Computed values

At the rev-vdW-DF2 level, a nanosheet of CrPS4 (No. 12) (2 layers) shows an energy of cleavage of 0.32 J/m^2.

At the r²SCAN level, Pb4Sn2SeSTe4 (Cm) shows a mean interatomic distance between selenium and its 6 nearest neighbouring atoms of 3.143 angstrom and a mean interatomic distance between sulfur and its 6 nearest neighbouring atoms of 3.107 angstrom.

At the GGA-PBE level, a (10-10)-oriented surface of ordered Ta0.5Nb0.5C (No. 166) (5.4 Å film) shows a DOS near EF (about ±0.2 eV) of 0.373 states/eV per atom.

According to GGA-PBEsol, Mo2MnMgN4 (No. 164) has a DOS near EF (about ±0.4 eV) of 0.296 states/eV per atom, a spin polarization around the Fermi energy of -0.37 %, a GH of 187.5 GPa, a polycrystalline Young's modulus (Hill) of 460.7 GPa, an elastic constant C11 of 563.5 GPa and an elastic constant C12 of 163.9 GPa.

At the GGA-PBE level, monoclinic HfO2 (P21/c) shows a calculated band gap of 4.00 eV. In experiments on it, the band gap is 6.0 eV (monoclinic, approximate).

At the PW91 level, Cd on the In site (Cd_In) in InTi2C MAX phase (1 in 8) shows a DOS near EF (about ±0.4 eV) of 0.425 states/eV per atom.

At the SevenNet-l3i5 (machine-learned potential) level, Mn2Na2AsSb (No. 99) (remark: not the ground state; doubtful: it relaxed to a cell whose proportions differ from the given one's by over 8%) shows a bulk modulus K of 15 GPa.

At the GGA-PBE level, a neutral Pt vacancy defect (Vac_Pt) in Al3CuPt (No. 156) (30-atom cell, from the pure elements) shows an E_f of 3.11 eV.

At the LDA level, CsHgSbSe2S (Cmc21) shows a formation energy per atom of -0.56 eV/atom.

At the PBEsol+D3(BJ) level, a nanosheet of BiSb3SeTe5 (No. 8) (2 layers) shows an electron affinity (EA) of 4.29 eV.

According to GGA-PBE, a (001)-oriented surface of PdSi (No. 198) (7.3 Å film) has a DOS near EF (about ±0.2 eV) of 0.339 states/eV per atom.

According to WC, a (11-20)-oriented surface of In5P2AsSb2 (No. 160) (4.4 Å film) (remark: doubtful: it includes the strain energy of another functional's geometry) has a surface energy γ of 0.42 J/m^2.

At the LDA level, a neutral P vacancy in In4AsP3 (P-43m) (32-atom cell, from the pure elements) (remark: doubtful: it includes the strain energy of another functional's geometry) shows an E_f of 2.86 eV.

According to GGA-PBEsol, Sb2GaAl2As5 (No. 8) has a formation energy per atom of -0.06 eV/atom.

At the GGA-PBEsol level, the (11-20) surface of CrMnTe2 (P-3m1) (8.2 Å film) shows a calculated band gap of 0.00 eV.

At the r²SCAN+rVV10 level, In3Al3As2PBi3 (Cm) shows an isotropic aggregate VS of 2.128 km s⁻¹ and a ΘD (elastic) of 229.0 K.